r²SCAN+U gives trigonal AlBe2CuO4 [No. 164] a volume of 8.3 A^3/atom. r²SCAN+rVV10 gives triclinic AlLiGe6 [No. 2] a volume of 21.0 A^3/atom. DFT (r2SCAN) predicts that trigonal Mg2YCa3C6P4 [No. 156] has a volume of 17.7 A^3/atom. DFT (r2SCAN) predicts that hexagonal pentacopper silicide [No. 189] has a volume of 11.5 A^3/atom.